DFT results

| compound | space group | functional | theoretical least direct gap by G0W0 with spin-orbit coupling [eV] | theoretical excess of the least direct gap over the band gap by G0W0 with spin-orbit coupling [eV] |
|---|---|---|---|---|
| La3NS3 | No. 62 | G0W0 from r2SCAN (with r2SCAN's spin-orbit coupling added) | 2.40 | 0.06 |